Calculated properties

r2SCAN+rVV10 gives Sn2AsBr in Amm2 (at 1 GPa) (remark: doubtful) a density of states within about 0.2 eV of the Fermi level of 0.106 states/eV per atom.